DFT results

Within DFT (r2SCAN), EuPtSb [Pnma] is found to have a n(Eu 5d) per atom summed over filled states of 1.8, a n(Eu 4f) per atom summed over filled states of 6.8, an EF-referenced center of mass of the occupied Eu 4f partial DOS of -0.34 eV, a n(Pt 5d) per atom summed over filled states of 9.1, an EF-referenced center of mass of the occupied Pt 5d partial DOS of -3.25 eV and a n(Sb 5s) per atom summed over filled states of 1.5.

CsMgBiPo3 [P21/m] was studied in r2SCAN+rVV10, where its n(Po 6p) per atom summed over filled states equals 4.8 and its occupied Po 6p band centre relative to the VBM equals -1.47 eV.

CeRhIrGe2 [P4/nmm] was studied in DFT (r2SCAN), where its n(Ir 5d) per atom summed over filled states equals 8.0, its EF-referenced center of mass of the occupied Ir 5d partial DOS equals -3.03 eV, its n(Ge 4s) per atom summed over filled states equals 1.3, its EF-referenced center of mass of the occupied Ge 4s partial DOS equals -9.29 eV, its n(Ge 4p) per atom summed over filled states equals 2.7 and its EF-referenced center of mass of the occupied Ge 4p partial DOS equals -3.69 eV.

Cu2NiTe4 [Imma] was studied in DFT (r2SCAN), where its n(Cu 3d) per atom summed over filled states equals 9.7, its EF-referenced center of mass of the occupied Cu 3d partial DOS equals -3.22 eV, its n(Ni 3d) per atom summed over filled states equals 8.8, its EF-referenced center of mass of the occupied Ni 3d partial DOS equals -2.52 eV, its n(Te 5s) per atom summed over filled states equals 1.9 and its EF-referenced center of mass of the occupied Te 5s partial DOS equals -11.70 eV.

Within DFT (r2SCAN), NH4Y(SO4)2·H2O [P21/c] is found to have a n(N 2p) per atom summed over filled states of 4.2, an occupied N 2p band centre relative to the VBM of -6.72 eV, a n(H 1s) per atom summed over filled states of 0.4, an occupied H 1s band centre relative to the VBM of -6.91 eV, a n(Y 4d) per atom summed over filled states of 1.1 and an occupied Y 4d band centre relative to the VBM of -3.98 eV.

Al2Y3Zn9 [Immm] was studied in DFT (r2SCAN), where its n(Y 4d) per atom summed over filled states equals 2.7, its EF-referenced center of mass of the occupied Y 4d partial DOS equals -2.08 eV, its n(Zn 3d) per atom summed over filled states equals 9.9, its EF-referenced center of mass of the occupied Zn 3d partial DOS equals -7.49 eV, its n(Al 3p) per atom summed over filled states equals 3.2 and its EF-referenced center of mass of the occupied Al 3p partial DOS equals -3.09 eV.

Within DFT (r2SCAN), Ag5AlGa [Cmcm] is found to have a n(Ag 4d) per atom summed over filled states of 9.8, an EF-referenced center of mass of the occupied Ag 4d partial DOS of -5.26 eV, a n(Ga 4s) per atom summed over filled states of 1.5, an EF-referenced center of mass of the occupied Ga 4s partial DOS of -6.44 eV, a n(Ga 4p) per atom summed over filled states of 2.5 and an EF-referenced center of mass of the occupied Ga 4p partial DOS of -3.19 eV.

C6H8N10O10 [P-1] was studied in r2SCAN+rVV10, where its n(C 2p) per atom summed over filled states equals 2.0, its occupied C 2p band centre relative to the VBM equals -5.12 eV, its n(H 1s) per atom summed over filled states equals 0.4, its occupied H 1s band centre relative to the VBM equals -7.50 eV, its n(O 2p) per atom summed over filled states equals 4.3 and its occupied O 2p band centre relative to the VBM equals -3.72 eV.

HfNa2O6Te [R-3] was studied in DFT (r2SCAN), where its n(Hf 5d) per atom summed over filled states equals 1.8, its occupied Hf 5d band centre relative to the VBM equals -3.23 eV, its n(Te 5s) per atom summed over filled states equals 0.6, its occupied Te 5s band centre relative to the VBM equals -9.22 eV, its n(Te 5p) per atom summed over filled states equals 1.2 and its occupied Te 5p band centre relative to the VBM equals -5.40 eV.

Ga2HgI8Pb [C2/m] was studied in r2SCAN+rVV10, where its n(Pb 6s) per atom summed over filled states equals 2.0, its occupied Pb 6s band centre relative to the VBM equals -7.62 eV, its n(Pb 6p) per atom summed over filled states equals 1.5, its n(Hg 5d) per atom summed over filled states equals 10, its occupied Hg 5d band centre relative to the VBM equals -4.08 eV and its n(Ga 4s) per atom summed over filled states equals 1.1.

Cs3O10PU2 [C2/c] was studied in DFT (r2SCAN), where its n(P 3p) per atom summed over filled states equals 1.0, its occupied P 3p band centre relative to the VBM equals -5.03 eV, its n(O 2p) per atom summed over filled states equals 4.7 and its occupied O 2p band centre relative to the VBM equals -2.22 eV.

Within DFT (r2SCAN), Ga2O18Se6Sr3 [R-3c] is found to have a n(Ga 4s) per atom summed over filled states of 0.5, an occupied Ga 4s band centre relative to the VBM of -6.72 eV, a n(Ga 4p) per atom summed over filled states of 0.8, an occupied Ga 4p band centre relative to the VBM of -4.63 eV, a n(Se 4p) per atom summed over filled states of 2.1 and an occupied Se 4p band centre relative to the VBM of -4.69 eV.